First-principles data

crystal, symmetry, case, theory, remark, maximum host-atom displacement Δr_max [angstrom]
Co2Sb3, R-3c, "neutral N in an interstitial position, 30-atom host supercell", r2SCAN meta-GGA, -, 0.165
In6P2AsSb3, Pmm2, "neutral In interstitial, 24-atom cell", r2SCAN meta-GGA, -, 1.928
Co2Pt, I4/mmm, "neutral C in an interstitial position, 27-atom host supercell", DFT (PBEsol), -, 0.198
AsO2Rb, Pbcm, "neutral Li in an interstitial position, 32-atom host supercell", r2SCAN meta-GGA, -, 0.454
AlAs5Ga5Sb, Cm, "neutral Li in an interstitial position, 36-atom host supercell", r2SCAN meta-GGA, -, 0.093
CSi, Amm2, "neutral Si-on-C antisite (next to 1 C), 48-atom host supercell", HSE06 hybrid DFT, -, 0.314
CdPb2S5Sn2, C2/m, "neutral Sn-on-Pb antisite, 30-atom host supercell", HSE06 hybrid DFT, "doubtful: the cells may differ in a second way, such as a distortion that only some of them made, so their differences needn't come from the stated change", 0.378
Sc4CdZnO8, F-43m, "neutral H interstitial, 28-atom cell", r2SCAN meta-GGA, -, 0.927
Ca2Si2SrZn2, R-3m, "neutral interstitial Ca, 28-atom host supercell", r2SCAN meta-GGA, -, 3.437
Ge5SnTe6, Pm, "neutral interstitial Te, 24-atom host supercell", r2SCAN meta-GGA, -, 2.599
perovskite CaFeO3, Pnma, "neutral H in an interstitial position, 40-atom host supercell", r2SCAN meta-GGA, -, 0.156
K2PbCr2O8, R-3m, "neutral Pb interstitial, 26-atom cell", r2SCAN meta-GGA, -, 0.575
Ir3La7, P63mc, "neutral Ir-on-La antisite (site 3 of 3), 40-atom host supercell", r2SCAN meta-GGA, -, 0.470
Bi2Hf3Pd4Sb2, Fmm2, "neutral interstitial Hf, 33-atom host supercell", r2SCAN meta-GGA, -, 0.170
F3Y, P-3c1, "neutral Li in an interstitial position, 24-atom host supercell", r2SCAN meta-GGA, doubtful: the reference from which the result counts may be unsound, 0.964
SSb2Te2, -, "neutral S vacancy (6-fold site) in a sheet, 40-atom host supercell", HSE06 hybrid DFT, "doubtful: the cells may differ in a second way, such as a distortion that only some of them made, so their differences needn't come from the stated change", 1.031